Computed values

Crystal; System; Theory; Remark; Result
dissociation of an adsorbed C6 chain into 2 adsorbed CCC fragments on the Ru(0001) surface; chain-C6: a chain of bare carbon atoms; harmonic transition-state theory on optB88-vdW//rev-vdW-DF2; the same calculation in rev-vdW-DF2 missed its lab check on barriers; "log10 of the forward rate constant in s⁻¹ (200 °C) -0.7; log10 of the forward rate constant in s⁻¹ (300 °C) 1.5; log10 of the forward rate constant in s⁻¹ (400 °C) 3.1; log10 of the backward rate constant in s⁻¹ (300 °C, per site at unit coverages) -1.0"
the reaction Mo(Cp)* → Mo(cyclo[CCHCHCHCH])* + H* on Mo(321); -; harmonic transition-state theory on rev-vdW-DF2; this method missed its lab check on barriers; "log10 of the forward rate constant in s⁻¹ (200 °C) 9.5; log10 of the forward rate constant in s⁻¹ (300 °C) 10.2; log10 of the forward rate constant in s⁻¹ (400 °C) 10.7; log10 of the backward rate constant in s⁻¹ (300 °C, per site at unit coverages) 4.6"
decomposition of adsorbed CCHCHC to adsorbed CHCHC and adsorbed atomic carbon on the Ir(211) surface; -; harmonic transition-state theory on optB88-vdW//rev-vdW-DF2; "the same calculation in rev-vdW-DF2 missed its lab check on barriers; a much lower path may exist"; "log10 of the forward rate constant in s⁻¹ (200 °C) 0.6; log10 of the forward rate constant in s⁻¹ (300 °C) 2.8; log10 of the forward rate constant in s⁻¹ (400 °C) 4.3; log10 of the backward rate constant in s⁻¹ (300 °C, per site at unit coverages) -0.7"
surface dissociation step HCO* + * → CH* + O* on Al/Ni-terminated NiAl(110); -; harmonic transition-state theory on RPBE//rev-vdW-DF2; -; "log10 of the forward rate constant in s⁻¹ (200 °C) 4.6; log10 of the forward rate constant in s⁻¹ (300 °C) 6.0; log10 of the forward rate constant in s⁻¹ (400 °C) 7.0; log10 of the backward rate constant in s⁻¹ (300 °C, per site at unit coverages) -0.9"
splitting of chemisorbed HCO into adsorbed CO and a hydrogen adatom on Si-terminated TaSi₂(101̄2); -; harmonic transition-state theory on RPBE//rev-vdW-DF2; the surface itself rearranges; "log10 of the forward rate constant in s⁻¹ (200 °C) 6.1; log10 of the forward rate constant in s⁻¹ (300 °C) 7.4; log10 of the forward rate constant in s⁻¹ (400 °C) 8.4; log10 of the backward rate constant in s⁻¹ (300 °C, per site at unit coverages) 1.2"
RhO(CH₂CHCHCH₂)(a) → RhO(a) + CH₂CHCHCH₂(a) on the rhodium (211) surface; -; harmonic transition-state theory on optB88-vdW//rev-vdW-DF2; the same calculation in rev-vdW-DF2 missed its lab check on barriers; "log10 of the forward rate constant in s⁻¹ (200 °C) 9.7; log10 of the forward rate constant in s⁻¹ (300 °C) 10.4; log10 of the forward rate constant in s⁻¹ (400 °C) 10.8; log10 of the backward rate constant in s⁻¹ (300 °C, per site at unit coverages) 5.8"
the reaction CH2NH2* → CHNH2* + H* on Mo/N-terminated β-Mo2N(001); -; harmonic transition-state theory on optB88-vdW//rev-vdW-DF2; "the same calculation in rev-vdW-DF2 missed its lab check on barriers; the program warned about an electronic state"; "log10 of the forward rate constant in s⁻¹ (200 °C) 5.6; log10 of the forward rate constant in s⁻¹ (300 °C) 6.8; log10 of the forward rate constant in s⁻¹ (400 °C) 7.6"
surface dissociation step AlHBr₂* + * → AlHBr* + Br* on Al/Sc-terminated Al₃Sc(111); -; harmonic transition-state theory on RPBE//rev-vdW-DF2; "the saddle has no imaginary mode on a rigid slab; the saddle is mainly another motion than the bond's breaking"; "log10 of the forward rate constant in s⁻¹ (200 °C) 12.3; log10 of the forward rate constant in s⁻¹ (300 °C) 12.2; log10 of the forward rate constant in s⁻¹ (400 °C) 12.1; log10 of the backward rate constant in s⁻¹ (300 °C, per site at unit coverages) 9.5; log10 of the reaction probability per collision from the gas (300 °C) 0.0"